DFT results

1. amorphous SiO<sub>2</sub> (4.1 F nm⁻²), etch step (*O)3SiF + H(g) → (*O)2SiHF + *O• (H• breaking the Si-O back bond, from the Si side), at a site where one Si atom starts bonded to F at 1.56, O at 1.61, O at 1.62, O at 1.63 Å, 1.45 nm² cell: HSE06-D3(BJ)//r²SCAN+rVV10 with a ωB97M-V cluster correction (remark: not checked against measurements; one patch of a glass that a learned potential made; one site of one small amorphous model; the surface is metastable, as it has a lower form) reactant adsorption energy before reaction (negative means binding) 0.03 eV, ΔE from the separated reactants to the product 1.04 eV